r2SCAN+rVV10+SOC gives the ordered Sn0.5Ge0.25Si0.25(110) surface (space group I-42d) (H-terminated 8.6 Å slab) an electron affinity of 3.4 eV.